DFT results

rev-vdW-DF2//r²SCAN+rVV10 run on clean β2(2×4)-reconstructed GaAs(001), neutral Se atom on As's site, cell cross-section 2.55 nm² parallel to the surface (remark: r2SCAN+rVV10 missed its lab check; includes a rearrangement of the surface; the reference has a trapped carrier, so it depends on that one's depth) finished: segregation energy from the seventh atomic layer to the third atomic layer (a fourfold site) (negative if favourable) = -0.32 eV, segregation energy from the seventh atomic layer to the third atomic layer (a threefold site next to one anion) (negative if favourable) = -0.65 eV